First-principles data

formula & symmetry & case & theory & remark & result & lab value \\
\hline
Be$_2$PN$_3$ & Pnma, #62 & - & evGW0 & - & calculated E$_{gap}$ 6.89 eV & - \\
Hg$_3$ZnS$_4$ & P$\bar{4}$3m, #215 & - & r2SCAN+rVV10 & - & magnetization M 0.00 Bohr magnetons per atom & - \\
Ti2ReB2 & P4/mbm & - & DFT (r2SCAN) & - & E$_f$ -0.90 eV per atom & - \\
ZnBe$_2$O$_3$ & Imm2, #44 & temperature: 300 & Boltzmann equation in the hybrid HSE06 & - & average lattice thermal conductivity at 300 K from the Boltzmann transport equation (HSE06) 42.10 W/m-K; lattice contribution to the thermal conductivity at 300 K, minimized over direction (Boltzmann equation, HSE06 hybrid functional) 36.41 W/m-K; highest-to-lowest directional ratio of lattice thermal conductivity κ$_l$ at 300 K obtained by solving the BTE with HSE06 1.44; average phonon linewidth as a percentage of frequency at 300 K from a BTE calculation at the HSE06 level 0.72 %; coherence (tunnelling) conductivity normalised to total κ$_L$ at 300 K (HSE06 + BTE) 0.65 % & - \\
Ag$_3$Sn$_2$Si$_3$P$_6$ & I$\bar{4}$3m, #217 & - & hybrid DFT (HSE06) & - & calculated lowest direct bandgap 0.51 eV & - \\
2H-WTe$_2$ & - & - & rev-vdW-DF2 & - & ρ$_{calc}$ 9.54 g/cm³; energy above the convex hull of competing phases 25 meV/atom & WTe2 (Pmn21): density 9.4 g/cm³ \\
Ca$_2$ZrTiO$_6$ & P2$_1$/c, #14 & - & DFT (r2SCAN) & - & ρ$_{calc}$ 4.36 g/cm³; energy above the convex hull of competing phases 13 meV/atom; atomisation energy per atom 6.66 eV per atom & - \\
tetragonal Ag$_2$GeS$_4$Zn & P-42m, No. 111 & temperature: 900, bands: hse06, carriers: holes, doping: 19 & strained cells' levels (r2SCAN, without spin-orbit coupling) & - & hole deformation potential 2.5 eV & - \\
Hf$_2$Co$_2$SnTe & P$\bar{4}$m2, #115 & - & hybrid DFT (HSE06) & - & calculated E$_{gap}$ 1.34 eV & - \\
Ta$_7$Mo$_2$Ga$_3$(203) surface & P4$_2$/mmc, #131 & - & DFT (r2SCAN) & - & surface energy σ 2.36 J m-2 & - \\
Cs2Ge2O3Se2 & P-43m & - & hybrid DFT (HSE06) & - & V/N 33.2 Å³ per atom & - \\
Cs3AuAl4O8 & P-1 & temperature: 300 & Boltzmann equation in PET-MAD, on a structure that the potential relaxed and DFT didn't & - & mean lattice thermal conductivity κ$_L$ at 300 K (BTE, machine learning potential) 1.13 W/m-K; BTE-calculated κ$_{latt}$ in the direction of easiest heat flow at 300 K (ML interatomic potential) 1.66 W/m-K; κ$_L$ along the lowest-κ direction at 300 K (MLIP, BTE) 0.35 W/m-K; max/min LTC anisotropy at 300 K (MLIP-BTE) 4.69; mean lattice contribution to the thermal conductivity at 300 K with all elements monoisotopic (Boltzmann equation, machine-learnt potential) 1.13 W/m-K; mean ratio of phonon linewidth to phonon frequency at 300 K from the Boltzmann equation with MLIP force constants 2.81 % & - \\
Ag$_5$Br$_2$Cl$_4$ & R$\bar{3}$m, #166 & - & rev-vdW-DF2 & - & E$_f$ -0.43 eV per atom & - \\
Ca$_2$Y$_2$OsIr$_7$ & R3m, #160 & - & DFT (r2SCAN) & - & V/N 17.8 Å³ per atom & - \\
Sb$_3$AsS$_6$ & Pmc2$_1$, #26 & - & hybrid DFT (HSE06) & - & calculated lowest direct bandgap 1.47 eV & - \\
La$_6$Al$_{14}$Sn$_{18}$Ge$_2$Sb$_{19}$ & P$\bar{3}$m1, #164 & gap: HSE06, wavelength: 365, period: 100, width: 30, height: 150 & r2SCAN, with independent particles & - & optical constant n of the film at a wavelength of 365 nm 3.87; extinction coefficient k of the film at 365 nm 2.45 & - \\
NiGeO$_3$(001) surface & Pnma, #62 & - & r2SCAN+U & - & surface energy σ 0.42 J m-2 & - \\
Pb$_2$Te$_7$O$_{16}$ & C2, #5 & - & PBE0 & - & V/N 17.8 Å³ per atom & - \\
NaHfS$_2$ & P6$_3$/mmc, #194 & - & rev-vdW-DF2 & the magnetic order is undecided & magnetization M 0.03 Bohr magnetons per atom & - \\
Sn$_3$Ge$_5$Si$_2$O$_{20}$(112) surface & Cmm2, #35 & - & DFT (r2SCAN) & - & surface energy σ 1.03 J m-2 & - \\
LiCuO$_2$ & R$\bar{3}$m, #166 & - & r2SCAN+U & - & ρ$_{calc}$ 4.97 g/cm³ & - \\
TlNbO$_3$ & R3m, #160 & - & DFT (r2SCAN) & - & calculated E$_{gap}$ 1.78 eV & - \\
B$_4$AsP$_3$ & Pmn2$_1$, #31 & - & hybrid DFT (HSE06) & - & magnetization M 0.00 Bohr magnetons per atom & - \\
tetragonal CErFe$_2$Ge$_2$ & P4/mmm, No. 123 & - & DFT (r2SCAN) & 4f levels left out & calculated E$_{gap}$ 0.00 eV & - \\